InAl2PAs2 (I-4m2) | PET-OMat-S+D3(BJ) (machine-learned potential) (remark: without LO-TO splitting) | highest zone-center phonon: 404 cm-1
PbFCl-type SrFBr | PBEsol (remark: without LO-TO splitting) | highest zone-center phonon: 288 cm-1
GaAl2As2Sb (I-4m2) | PBEsol (remark: without LO-TO splitting) | highest zone-center phonon: 365 cm-1
WMo (P4/nmm, No. 129) | PET-OMAD-S (machine-learned potential) (remark: without LO-TO splitting) | highest zone-center phonon: 233 cm-1